First-principles data

reaction 2 Ni2Si(s) + Si2H6(g) → 4 NiSi(s) + 3 H2(g) | r2SCAN+rVV10//rev-vdW-DF2 (remark: not checked against measurements) | electronic energy of reaction -1.14 eV | ΔG_rxn (200 °C, each gas at 1 bar) -2.08 eV | ΔG_rxn (300 °C, each gas at 1 bar) -2.25 eV | ΔG_rxn (400 °C, each gas at 1 bar) -2.43 eV
InGaZnO4 (#10), oxygen self-interstitial neighboring an aluminum substitutional on zinc, Ga and Zn ordered in rows, charge +1, on the O site with 2 Ga at 1.89 to 1.90 Å and 2 Zn at 1.99 to 2.34 Å, atom: Ga with 4 O at 1.83 to 1.87 Å, 1.9 Å from the defect | PBEsol ΔSCF on r2SCAN geometries (remark: such values missed their lab check, which had only other elements) | change in gallium 2p binding energy from its perfect-crystal value 0.61 eV
dissociative electron attachment to gas-phase LaCl2(SH) forming SH⁻ and LaCl2 | B2GP-PLYP-D3(BJ)//ωB97X-D3(BJ) (remark: not checked against measurements) | minimum energy thermochemically required for the reaction at 0 K 1.76 eV
IrAl (#221), fluorine in an interstitial position, most favorable position, F surrounded by 2 Al and 2 Ir atoms, supplied by HF decomposition with H2 evolution | r2SCAN+rVV10 on rescaled r2SCAN geometries (remark: not checked against measurements; the real crystal is probably full of vacancies, unlike this ideal one) | solution energy without ZPE correction 4.75 eV | solution energy including r2SCAN zero-point energy 4.70 eV
ionization equilibrium In(OH)3(H2O)3 ⇄ H⁺ + In(OH)4⁻ + 2 H2O in aqueous medium | DLPNO-CCSD(T)/CBS//B3LYP-D4 plus ωB97M-V/SMD solvation with no outer waters and a literature proton hydration energy (remark: the same calculation in ωB97M-V/SMD missed its lab check; the method's mean absolute error on like measurements is 4.4 log units) | −log₁₀ Ka (T = 25 °C) 6.6
fluorinated wurtzite ZnO(10-10), with 11.9 F per nm², band of the symmetric Zn-F stretch of F bonded to two Zn (mixed with the skeletal bend at Zn bonded to two F and two O; 4 modes per cell), A_cell = 1.3 nm² | PBEsol (remark: such values missed their lab check in r2SCAN+rVV10) | intensity-weighted ⟨ν̃_harm⟩ 428 1/cm
monoclinic (P21/c) ZrO2 with Gd on 6.25% of the cation sites, Ge on 3.12% of the cation sites and compensating vacancies on 1.56% of the O sites, stress-free, one quasi-random Zr29Gd2GeO63 cell | r2SCAN (remark: not checked against measurements) | minimum pseudocubic lattice parameter 5.188 Å | pseudocubic lattice parameter bpc, with apc ≤ bpc ≤ cpc 5.233 Å | pseudocubic long-axis length 5.354 Å
gaseous RuMeF3, name: trifluoro(methyl)ruthenium | PBE0-D3(BJ)//ωB97X-D3(BJ) (remark: a ground state's spin is unsure) | S–T gap E_singlet − E_triplet (without ZPVE) 0.19 eV
cleavage of hydrogen from surface-bound AlHCl, with AlCl and H both staying adsorbed, on RuAl(100) terminated by aluminum | harmonic transition-state theory on rev-vdW-DF2 (remark: this method missed its lab check on barriers) | lg(k_fwd/s⁻¹) at 200 °C 4.1 | lg(k_fwd/s⁻¹) at 300 °C 5.7 | lg(k_fwd/s⁻¹) at 400 °C 6.8 | log10 of the reverse rate coefficient in s⁻¹ per surface site at 300 °C, for unit coverages of the reacting species 10.4
t-Hf0.5Zr0.5O2:Be (P42/nmc) with 3.12% Be on the cation sublattice and 1.56% charge-compensating V_O on the O sublattice, epitaxially strained to the (001) plane of the polar phase at -2% biaxial strain, in its own lowest-energy orientation, single Zr16Hf15BeO63 SQS | LDA (remark: not checked against measurements) | mean optical dielectric constant 5.33
double-layer MoSSe with AbA BcB stacking order and S-terminated outer surfaces (planes S, Mo, Se, Se, Mo, S), anions in capital letters, lowest plane first, electric field D/ε0 applied along the stacking axis, positive bottom to top, atoms not allowed to move | HSE06 on r2SCAN+rVV10 geometries (remark: not checked against measurements) | calculated bandgap (applied E-field = -2 V/nm) 1.759 eV | calculated bandgap (applied E-field = 0 V/nm) 1.867 eV | calculated bandgap (applied E-field = 2 V/nm) 1.713 eV
amorphous phase of Ta2O5, reaction Ta-O + H2O → Ta-OH + H-O of one molecule with one Ta-O bond, for one representative 2.05 Å Ta–O bond, attacked Ta coordinated by 6 O, leaving O by 3 Ta, at 108° and 124° to the breaking bond | transition-state theory on r2SCAN+rVV10 (remark: not checked against measurements; a learned potential made the glass; other bonds change too; the search is unsure in glasses with a metal; rough, as the saddle's unstable mode wasn't resolved; the attacked bond doesn't fully break; a higher saddle may lie on the way; no tunnelling or back reaction) | decadic logarithm of the rate coefficient in s⁻¹ for a molecule in the site neighbouring the bond at 400 °C 6.6 | decadic logarithm of the rate in s⁻¹, normalised per bond, with the dissolved molecules in equilibrium with 1 bar of gas at 400 °C -3.9 | decadic logarithm of the rate coefficient in s⁻¹ for a molecule in the site neighbouring the bond at 900 °C 9.3 | decadic logarithm of the rate in s⁻¹, normalised per bond, with the dissolved molecules in equilibrium with 1 bar of gas at 900 °C -0.4
gas-phase dissociative electron attachment e⁻ + Mn(iPr-amd) → Mn + iPr-amd⁻, iPr-amd: N,N'-diisopropylacetamidinato | ωB97M-V//ωB97X-D3(BJ) (remark: not checked against measurements) | minimum energy thermochemically required for the reaction at 0 K 0.65 eV
the gas-phase dissociative electron attachment e⁻ + Co(CO)2(NO)(OH2) → Co(CO)(NO)(OH2)⁻ (as loosely held pieces) + CO | r2SCAN-D4//ωB97X-D3(BJ) (remark: not checked against measurements) | minimum energy thermochemically required for the reaction at 0 K 0.58 eV
clean Ru(0001) surface, reaction Ru(EtCp)(dmpd) → C14H19Ru* + H* (by C-H scission; Ru(EtCp)(dmpd) = (2,4-dimethylpentadienyl)(ethylcyclopentadienyl)ruthenium) at a full inhibitor layer of acetic acid (bound by AcOH → C2H3O2* + ½ H2; 7.6 per nm²), at a gas pressure of 10 Pa, in a 1.57 nm² simulation cell | transition-state theory on optB88-vdW//r2SCAN+rVV10 (remark: not checked against measurements; from a constrained structure, not a true saddle; the inhibitors move aside, over an unknown barrier; with estimated vibrations) | Ea(from adsorbed state, 250 °C) in the Arrhenius rate law 3.74 eV | log10 of the surface reaction rate constant relative to the adsorbed state, k in s⁻¹, T = 250 °C -22.0 | log10 of the reaction probability per impingement at T = 250 °C -35.8
amorphous Al2O3 with 7.2 OH per nm², reaction O-H* + MoO2Cl2 → O-MoO2Cl* + HCl at a full inhibitor layer of CF3COOH (bound by CF3COOH + OH* → C2O2F3* + H2O; 3.6 per nm²), 1.11 nm² cell, gas at 10 Pa | transition-state theory on rev-vdW-DF2//r2SCAN+rVV10 (remark: not checked against measurements; an unconfirmed saddle; one patch of a glass that a learned potential made; other bonds change too; the slab has a lower form; with estimated vibrations) | log10 of net reaction events per site per second at 250 °C, disregarding competing reactions -9.8 | log10 of net reaction events per site per second at 400 °C, disregarding competing reactions -7.7 | log10 of net reaction events per site per second at 550 °C, disregarding competing reactions -6.4